## K2NiF4-type Rb2ZnF4 [I4/mmm]
QSGW results
theoretical smallest direct gap: 11.34 eV

## tetragonal Ge1 N4 Sn1 Zn2 [I-4]
WC results
energy of formation: -0.16 eV per atom

## tetragonal Mg1 N1 Sc1 Y2 [P4/mmm]
sX-LDA results
density of states within about 0.2 eV of the Fermi level: 0.527 states/eV per atom

## monoclinic Be1 Cd1 Se2 [Cm], at 1 GPa
PET-MAD-S 1.6+D3(BJ) (machine-learned potential) results
volume: 21.5 Å³ per atom

## tetragonal Hg2 Mg2 Se3 Te1 [P-4m2]
PET-MAD-S 1.6 (machine-learned potential) results
volume: 29.4 Å³ per atom

## orthorhombic Al2 In2 P1 Sb3 [Pmm2]
PET-OMat-S (machine-learned potential) results
volume: 30.5 Å³ per atom

## tetragonal Cu3 Si1 [I4/mmm]
DFT-r2SCAN results
resistivity at 300 K: 5.8 μΩ cm
experimental value: Cu3 Si1 (phase not stated): resistivity = 53 μΩ cm (film, 293 K)

## trigonal Al2 C2 Ti3 V1 [P3m1]
OFR2 results
density of states within about 0.2 eV of the Fermi level: 0.424 states/eV per atom

## half-Heusler HfIrBi [F-43m]
DFT-r2SCAN results
density: 14.60 g/cm³
mean distance to the nearest neighbour: 2.777 Å
lattice constant a: 6.413 Å
mean distance from the Ir site to its 8 nearest neighbours: 2.777 Å

## rhombohedral Ba1 Mg1 O8 S2 [R-3], -1.2% biaxial strain in the (10-10) plane
DFT-r2SCAN results
theoretical smallest direct gap: 7.138 eV

## trigonal Al1 C2 Ti2 V1 [P3m1]
DFT-r2SCAN results
volume: 12.0 Å³ per atom

## V2NiCu [P4/mmm]
SG4 results
volume: 11.8 Å³ per atom